rhombohedral Y$_2$Pd$_4$Sn(10$\bar{1}$1) surface (space group R$\bar{3}$m, no. 166), slab thickness = 11.6 Å | WC (remark: doubtful: it includes the strain energy of another functional's geometry) | surface formation energy 1.4 J/m²
trigonal HgZn$_5$S$_6$ (space group P3m1, no. 156), sulfur-site chlorine (Cl$_\text{S}$) (site 5 of 6), 1 out of 24 | hybrid DFT (HSE06) | calculated widest DOS gap near the Fermi level E$_F$ 1.724 eV | calculated ε(lowest unoccupied) − ε(highest occupied) 0.000 eV
orthorhombic Ga$_4$SnSb$_2$Te (space group Fmm2, no. 42) | DFT-PBEsol | volume 29 Å³ per atom
monoclinic Ni$_5$Ge(100) surface (space group C2/m, no. 12), slab thickness = 14.7 Å | r2SCAN+rVV10 | total magnetic moment per atom 0.4 Bohr magnetons per atom
MnFeIr4Ga8 (space group C2/m) | hybrid DFT (HSE06) | calculated band gap E$_g$ 0.0 eV
monoclinic BeCdHgTe$_3$(010) surface (space group Cm, no. 8), slab thickness = 6.5 Å | DFT-PBEsol | surface formation energy 0.3 J/m²
Ba3Hf2MoO9 (space group P-3m1), neutral O vacancy (next to 1 Hf and 1 Mo), 30-atom cell | BLYP | mean density of states in a window of roughly ±0.4 eV centred on E$_F$ 0.190 states/eV per atom | degree of spin polarisation around E$_F$ 65.51 % | cell spin magnetic moment 5.774 Bohr magnetons | maximum site-projected spin moment 2.195 Bohr magnetons
tetragonal TiPtAuCu (space group I$\bar{4}$m2, no. 119) | hybrid DFT (HSE06) | mean Fermi speed 2.750 10⁵ m/s